PBEsol gives Nb3WSn2 (space group Amm2) a formation energy of -0.06 eV per atom.
r2SCAN predicts that Y3PdAg2 (space group P4/mmm) (lattice parameters set to Sc3PdAg2 values) has a DOS within ~0.2 eV of EF of 0.643 states/eV per atom, an unscreened plasma energy averaged over polarisation directions of 5.600 eV, an in-plane Drude plasma frequency of 5.858 eV, a c-axis unscreened plasma energy of 5.047 eV, a ⟨ρλ⟩ (orientational average) of 9.992 10⁻¹⁶ Ω m² and a ρλ perpendicular to the c-axis of 9.246 10⁻¹⁶ Ω m².